Simulation summary

With PBEsol (partly with r2SCAN force constants) + T-matrix and Boltzmann transport, we obtain for S incorporated on the N sublattice (S_N) in β-silicon nitride (+1 charged defects on the threefold-axis N site (2c), 1×10^20 per cm³, phonon scattering by free carriers not included, mean over crystal directions) (remark: the same calculation in r2SCAN missed its lab check on dopants that give free carriers; the defect's scattering is probably a little low; this method makes the pure crystal's conductivity far too high) an added thermal resistivity at 300 K of 3.9 m K/kW.